Computed values

HSE06-D3(BJ) on r²SCAN+rVV10 geometries predicts that the AcBbA BcCaB → AcBbA CaAbC slide of an α-In2Se3-type Al2Se3 bilayer, upper layer fourfold side down, lower fourfold side up (anion positions in capital letters, lowest atomic plane first) (remark: not checked against measurements) has a change in the electrostatic potential step (vacuum above minus below) of -12.8 mV and a switchable 2D polarization (half the magnitude of the change in the vertical dipole per area) of 0.056 pC/m.

HSE06-D3(BJ) on r²SCAN+rVV10 geometries gives a bilayer of GaSe-type GaInS2 (S-Ga-In-S from the bottom) on HfSe2 sliding from AbC AbbA to AbC BccB stacking (atomic planes listed from the bottom, A/B/C for anions, layers strained to share one in-plane unit cell) (remark: not checked against measurements) a change in the electrostatic potential step (vacuum above minus below) of -27.9 mV and a switchable 2D polarization (half the magnitude of the change in the vertical dipole per area) of 0.124 pC/m.

HSE06-D3(BJ) on r²SCAN+rVV10 geometries predicts that a ZrS2-supported SnSSe layer (Se-Sn-S bottom to top) under the AbC AcB → AbC BaC sliding transition (atomic planes listed from the bottom, A/B/C for anions, layers strained to share one in-plane unit cell) (remark: not checked against measurements) has a change in the electrostatic potential step (vacuum above minus below) of -36.6 mV and a switchable 2D polarization (half the magnitude of the change in the vertical dipole per area) of 0.162 pC/m.

HSE06-D3(BJ) on r²SCAN+rVV10 geometries predicts that a bilayer of WSiGeN4 (N-Ge-N-W-N-Si-N from the bottom) on WSi2N4 sliding from AbBcBbA BcCaCcB to AbBcBbA CaAbAaC stacking (atomic planes listed from the bottom, A/B/C for anions, layers strained to share one in-plane unit cell) (remark: not checked against measurements) has a change in the electrostatic potential step (vacuum above minus below) of -223.0 mV and a switchable 2D polarization (half the magnitude of the change in the vertical dipole per area) of 0.987 pC/m.

HSE06-D3(BJ) on r²SCAN+rVV10 geometries gives an antiparallel bilayer of GaSe-type AlS on GaS sliding from AbbA BaaB to AbbA CbbC stacking (sites lettered from the bottom, anions in capitals, strained to a common lattice) (remark: not checked against measurements) a change in the electrostatic potential step (vacuum above minus below) of 19.3 mV and a switchable 2D polarization (half the magnitude of the change in the vertical dipole per area) of 0.086 pC/m.

HSE06-D3(BJ) on r²SCAN+rVV10 geometries gives a bilayer of WSSe (Se-W-S from the bottom) on WSSe (S-W-Se from the bottom) sliding from AbA BcB to AbA CaC stacking (layers pressed together at 4 GPa, registry given from bottom to top, anions as capital letters) (remark: not checked against measurements) a change in the electrostatic potential step (vacuum above minus below) of 149.5 mV and a switchable 2D polarization (half the magnitude of the change in the vertical dipole per area) of 0.662 pC/m.

HSE06-D3(BJ) on r²SCAN+rVV10 geometries gives a bilayer of PtSSe (S-Pt-Se from the bottom) on GaS sliding from AbbA BcA to AbbA CaB stacking (atomic planes listed from the bottom, A/B/C for anions, layers strained to share one in-plane unit cell) (remark: not checked against measurements) a change in the electrostatic potential step (vacuum above minus below) of 92.3 mV and a switchable 2D polarization (half the magnitude of the change in the vertical dipole per area) of 0.409 pC/m.

DFT-LDA gives a bilayer of H-MoSTe (S-Mo-Te from the bottom) on H-MoSTe (Te-Mo-S from the bottom) sliding from AbA BcB to AbA CaC stacking (anion positions in capital letters, lowest atomic plane first) (remark: not checked against measurements; rough, as the gap is nearly or fully closed) a change in the electrostatic potential step (vacuum above minus below) of 240.1 mV, a switchable 2D polarization (half the magnitude of the change in the vertical dipole per area) of 1.063 pC/m, a sliding barrier of 22.49 meV per unit cell, a sliding barrier per area of 2.397 meV/Å² and a peak interlayer shear stress of 643 MPa.